Computed values

SrZn$_{2}$WN$_{4}$ [I$\bar{4}$2m], conduction electrons
functional: r2SCAN + spin-orbit coupling
600 K Seebeck coefficient when doped to 1e+18 carriers per cubic centimeter: -572 μV K⁻¹
600 K Seebeck coefficient when doped to 1e+19 carriers per cubic centimeter: -376 μV K⁻¹
600 K Seebeck coefficient when doped to 1e+20 carriers per cubic centimeter: -196 μV K⁻¹
600 K Seebeck coefficient when doped to 1e+21 carriers per cubic centimeter: -82 μV K⁻¹